compound & symmetry & case & functional & remark & result \\
\hline
NaMnScO3 & R3m & - & r²SCAN+U & - & largest atomic magnetic moment 3.95 Bohr magnetons; magnetization 0.00 T; ferromagnetic stabilization energy relative to the lowest competing magnetic order -153 meV per magnetic atom \\
CoPtGa$_{2}$O$_{6}$ & Pnnm & - & r²SCAN+U & the magnetic order is undecided & largest atomic magnetic moment 2.63 Bohr magnetons; magnetization 0.00 T; ferromagnetic stabilization energy relative to the lowest competing magnetic order 0.0 meV per magnetic atom \\
Hf$_{3}$GeO$_{8}$ & I$\bar{4}$2m & - & r2SCAN meta-GGA & - & compression modulus 229 GPa \\
AuCrF$_{7}$ & P2$_{1}$ & - & r²SCAN+U+rVV10 & the magnetic order is undecided & largest atomic magnetic moment 1.54 Bohr magnetons; magnetization 0.19 T; ferromagnetic stabilization energy relative to the lowest competing magnetic order 0.0 meV per magnetic atom \\
WCu$_{3}$As$_{4}$ & P6$_{3}$/mmc & - & r²SCAN+rVV10 & - & average volume per atom 16.8 Å³/atom \\
ZrTiMn$_{4}$ & F$\bar{4}$3m & non-spin-polarized & r2SCAN meta-GGA & - & mass density 7.51 g cm⁻³; cohesive energy of the solid 3.77 eV/atom; Fermi-level density of states 1.801 per eV per atom \\
LiCdBi(100) & Pnma & - & r²SCAN+D4 & - & specific surface energy 0.28 J m⁻² \\
HfTaMoSe$_{6}$ & P312 & - & r²SCAN+rVV10 & the magnetic order is undecided & largest atomic magnetic moment 0.13 Bohr magnetons; magnetization 0.01 T; spin polarization ratio at the Fermi energy (absolute value) 27 %; ferromagnetic stabilization energy relative to the lowest competing magnetic order 0.0 meV per magnetic atom \\
MnNb$_{6}$O$_{4}$ & P4/mmm & - & GGA-PBEsol & - & compression modulus 214 GPa \\
CsRbCu$_{4}$F$_{12}$ & I$\bar{4}$m2 & - & r²SCAN+rVV10 & - & magnetic moment 0.00 μB per atom \\
Mn$_{2}$PtTe(001) & I4/mmm & - & r²SCAN+rVV10 & - & specific surface energy 0.20 J m⁻² \\
NaZn2 & Fd-3m & - & r2SCAN meta-GGA & - & average volume per atom 18.1 Å³/atom \\